First-principles data

We ran r²SCAN+rVV10 on a surface As atom (bonded to 2 Ga and As; 0.2 Å below the adsorbate-free surface's top heavy atom) beside reacted SiMe3(NMe2) (turned into C5H16NSi (with H from the slab, with no bond to the surface)) on GaAs(100)-(2×2), ending in As dimers with one H each (surface coverage 0.78 nm⁻²) (remark: other products may be lower) and found that its d_min(As–Ga) is 2.46 Å, its distance from As to its farthest bonded Ga neighbor is 2.47 Å and its As-As bond distance is 2.51 Å.